First-principles data

formula, space group, functional, net magnetic moment [μB per atom]
MnFeO3, "Cc, monoclinic", HSE06 hybrid DFT, 0.00